gaseous CHF2OCF2 by ωB97M-V//ωB97X-D3(BJ) (remark: not checked against measurements) → adiabatic ionization potential 7.68 eV
gaseous tBuNHNH2, name: tert-butylhydrazine by r²SCAN-D4//ωB97X-D3(BJ) → adiabatic ionization potential 6.98 eV
gaseous MoMeF4, name: tetrafluoro(methyl)molybdenum by r²SCAN-D4//ωB97X-D3(BJ) (remark: not checked against measurements; a ground state's spin is unsure) → adiabatic ionization potential 8.97 eV
gaseous AlHF, name: fluorohydridoaluminium by PBE0-D3(BJ)//ωB97X-D3(BJ) → adiabatic ionization potential 7.87 eV
gaseous Mn(NH2), name: amidomanganese by ωB97M-V//ωB97X-D3(BJ) (remark: not checked against measurements; a ground state's spin is unsure) → adiabatic ionization potential 6.95 eV
gaseous Ru(MeCp)2, name: bis(methylcyclopentadienyl)ruthenium by PBE0-D3(BJ)//ωB97X-D3(BJ) (remark: not checked against measurements) → adiabatic ionization potential 6.88 eV
gaseous La(SH), name: (sulfanyl)lanthanum by PBE0-D3(BJ)//ωB97X-D3(BJ) (remark: not checked against measurements) → adiabatic ionization potential 5.63 eV, EA_vert 0.83 eV, electron affinity E(optimized neutral) − E(optimized anion) 0.85 eV, negative-ion vertical detachment energy 0.92 eV
gaseous FeF(CO), name: carbonylfluoroiron by B2GP-PLYP-D3(BJ)//ωB97X-D3(BJ) (remark: not checked against measurements; spin-contaminated) → adiabatic ionization potential 8.12 eV, EA_vert 0.57 eV, electron affinity E(optimized neutral) − E(optimized anion) 0.80 eV, negative-ion vertical detachment energy 0.99 eV
gaseous CoOI, name: iodooxocobalt by ωB97M-V//ωB97X-D3(BJ) (remark: not checked against measurements; unsure, as CCSD(T) disagrees) → adiabatic ionization energy (rearranged cation) 9.22 eV
gaseous Si(O)H2, name: dihydridooxosilicon by ωB97M-V//ωB97X-D3(BJ) (remark: the ion is at best metastable) → adiabatic ionization potential 10.44 eV
gaseous Mo(SiH3)F4, name: tetrafluoro(silyl)molybdenum by ωB97M-V//ωB97X-D3(BJ) (remark: not checked against measurements) → adiabatic ionization energy (rearranged cation) 7.36 eV
gaseous IrS3, name: iridium trisulfide by CCSD(T)//ωB97X-D3(BJ) (remark: not checked against measurements; lacks the spin-orbit correction) → adiabatic ionization energy (rearranged cation) 9.18 eV
gaseous InCpCl, name: chloro(cyclopentadienyl)indium by ωB97M-V//ωB97X-D3(BJ) (remark: not checked against measurements) → adiabatic ionization energy (rearranged cation) 6.75 eV
gaseous Co(OAc)2, name: bis(acetato)cobalt by ωB97M-V//ωB97X-D3(BJ) (remark: not checked against measurements) → adiabatic ionization potential 8.85 eV, EA_vert 0.23 eV, adiabatic electron affinity including structural rearrangement of the anion 1.04 eV, vertical photodetachment energy of the anion in its rearranged form 2.34 eV
gaseous ZnEt2, name: diethylzinc (DEZ) by PBE0-D3(BJ)//ωB97X-D3(BJ) (remark: not checked against measurements) → adiabatic ionization potential 7.91 eV
gaseous CuFCl, name: chlorofluorocopper by B2GP-PLYP-D3(BJ)//ωB97X-D3(BJ) (remark: not checked against measurements; a ground state's spin is unsure) → adiabatic ionization potential 11.67 eV